First-principles data

1. α-cristobalite SiO2(101) terminated by 4.9 non-geminal single silanol groups per nm², reaction O-Sn(NMe2)3* + O3 → O-Sn(NMe2)2(NMeCH2-OOOH)* (oxidant's insertion; following O-H* + Sn(NMe2)4 → O-Sn(NMe2)3* + HNMe2; the grafted Sn is bonded to one O of the surface), cell cross-section 1.63 nm² parallel to the surface: HSE06-D3(BJ)//r2SCAN+rVV10 (remark: not checked against measurements; a higher saddle may lie on the way; a lower path may exist; an electron probably moves on adsorption; one determinant describes ozone poorly; the surface has already gained unpaired spins) barrier height referenced to the adsorbed state 0.54 eV, E_a,overall (largest energy increase from any state to a later one) 0.54 eV